1. SrCaCu₄O₄ (space group I4̄m2, #119): MACE-MPA-0 (machine-learned potential) cell volume per atom 14.4 A^3/atom
2. MnPdNiGa (space group I4̄m2, #119), (100) surface, thickness t = 5.7 Å: HISS computed band gap E_g 0.00 eV
3. Na₂AcYS₄ (space group P2/m, #10), point defect V_S⁰ (next to 1 Ac, 3 Na and 2 Y), simulation box of 32 atoms: AM05 computed largest E_g near the Fermi energy 2.081 eV, computed energy separation between the highest filled and lowest empty states 0.118 eV
4. AgIn₅Te₈ (space group P4̄2m, #111), point defect As_Te (next to 3 In), 1 out of 16: r2SCAN+D3(BJ) net spin magnetisation per cell 0.982 μ_B, largest local magnetic moment (spin contribution) 0.095 μ_B
5. Li2BaSiTe4 (space group I-42m), neutral Li-on-Si antisite, 32-atom cell: r2SCAN mean outward relaxation of the nearest neighbours around the defect 0.186 Å, largest host-atom relaxation distance 0.186 Å
6. Ti₄PtZn (space group P4/mmm, #123): SevenNet-l3i5 (machine-learned potential) bulk modulus B 134 GPa
7. Ca₅Si₂Bi (space group Fmmm, #69), point defect Ca_Bi⁰, simulation box of 32 atoms: OFR2 electronic density of states near the Fermi level (within about 0.4 eV) 0.414 states/eV per atom
8. Ni3Al8 (space group C2/m), neutral Al vacancy (site 4 of 4), 33-atom cell: MVS electronic density of states near the Fermi level (within about 0.4 eV) 0.439 states/eV per atom
9. Zr₂Co (space group I4/mcm, #140), point defect Ti_Zr, 1 out of 16: r2SCAN lattice constant a 6.274 Å, c-axis lattice parameter 5.531 Å, average distance from the impurity site to the 15 nearest atoms 3.117 Å, relative change in mean atomic volume -1.288 %
10. Ge₂Sb₄STe₇ (space group Cm, #8), point defect V_Te⁰ (site 3 of 7), simulation box of 42 atoms: HSE06 computed energy separation between the highest filled and lowest empty states 0.098 eV
11. GeBi₂S₄ (space group R3̄m, #166), freestanding sheet, N = 2 layers: r2SCAN conduction band minimum below the vacuum level 5.06 eV
12. La2AsSe (space group Pmmn), neutral La vacancy (next to 2 As and 4 Se), 32-atom cell: r2SCAN mean outward relaxation of the nearest neighbours around the defect 0.051 Å, largest host-atom relaxation distance 0.066 Å
13. filled skutterudite SrRu₄Sb₁₂, point defect In_Sb, 1 out of 24: r2SCAN electronic density of states near the Fermi level (within about 0.4 eV) 0.515 states/eV per atom
14. Co₆Pd (space group I4/mmm, #139), (100) surface, thickness t = 5.1 Å: r2SCAN+rVV10 (remark: doubtful: it includes the strain energy of another functional's geometry) surface formation energy 2.68 J m⁻²
15. Na₂CdMnCl₆ (space group R3, #146), point defect Mnᵢ⁰, simulation box of 30 atoms: PBEsol net spin magnetisation per cell 20 μ_B, largest local magnetic moment (spin contribution) 4.389 μ_B
16. Sc4Pd2Al (space group R-3m), (0001) surface, 14.7 Å film: PET-OMat-S (machine-learned potential) surface formation energy 0.85 J m⁻²
17. Mo₂PtAl₉ (space group R3, #146), point defect Ga_Al (site 3 of 5), 1 out of 36: SOGGA electronic density of states near the Fermi level (within about 0.4 eV) 0.400 states/eV per atom
18. BaRuSbO₆ (space group P312, #149), point defect V_O⁰, simulation box of 27 atoms: r2SCAN net spin magnetisation per cell 6.999 μ_B, largest local magnetic moment (spin contribution) 1.873 μ_B
19. ZrTeSe₄ (space group P2/m, #10), freestanding sheet, 1 monolayer: r2SCAN+D3(BJ) formation enthalpy -0.69 eV per atom
20. Sc2Hf2N3 (space group P-1), neutral Sc-on-Hf antisite, 28-atom cell: PBEsol electronic density of states near the Fermi level (within about 0.4 eV) 0.315 states/eV per atom
21. C14 Laves phase ScTc₂ (space group P6₃/mmc, #194): r2SCAN lattice constant a 5.216 Å, c-axis lattice parameter 8.546 Å [measured: a = 5.223, c = 8.571 Å (MgZn2 type (C14))]
22. CaAuAl₂ (space group Cmcm, #63), point defect Pb_Al, 1 out of 16: TM (remark: doubtful: it includes the strain energy of another functional's geometry) substitutional energy 0.51 eV
23. CoPdSb₂ (space group P3̄m1, #164): r2SCAN+rVV10 cell volume per atom 18.2 A^3/atom
24. Nb₃W₄Mo (space group P4/mmm, #123), point defect V_Nb⁰ (site 2 of 2), simulation box of 32 atoms: HSE06 electronic density of states near the Fermi level (within about 0.4 eV) 0.509 states/eV per atom